Computed values

According to PBEsol ΔSCF on r2SCAN geometries, a Se vacancy (V$_{Se}$) in 2H-tungsten diselenide [No. 194] (2H polytype, at the measured lattice, charge 0, atom: W with 5 Se at 2.49 to 2.53 Å, 2.5 Å from the defect) (remark: such values missed their lab check, which had only other elements) has a change in tungsten 4f binding energy from its perfect-crystal value of -0.01 eV. At the HSE06 ΔSCF on r2SCAN geometries level, C on S's site in 2H-WS2 [P63/mmc] (2H polytype, at the measured lattice, charge -2, atom: W with 1 C at 2.03 Å and 5 S at 2.41 to 2.43 Å, 2.0 Å from the defect) (remark: such values missed their lab check, which had only other elements) shows a change in tungsten 4f binding energy from its perfect-crystal value of -1.19 eV. At the HSE06 ΔSCF on HSE06+D3(BJ) geometries level, a W atom (bonded to 5 Se at 2.49 to 2.53 Å and 2 W at 3.09 to 3.11 Å; 2.5 Å from the defect's centre; 3.1 Å into the monolayer WSe2 from the interface) at a Se vacancy (charge 0; 1.6 Å into the monolayer WSe2 from the interface) in a stack of amorphous HfO2 on monolayer WSe2 (remark: atoms' shifts narrowly missed their lab check; one small model of the interface) shows a core-level W 4f binding-energy shift (relative to the mean line inside the monolayer WSe2 without the defect) of 0.10 eV.